DFT results

We ran DFT-r2SCAN on the antiphase boundary with (110) as its boundary plane in Ga1 P1 in F-43m, no. 216 (with in-plane displacement from the ideal configuration, p-type, carrier density 10×10²⁰ cm⁻³) (remark: not checked against measurements) and found that its planar fault energy is 464 mJ/m².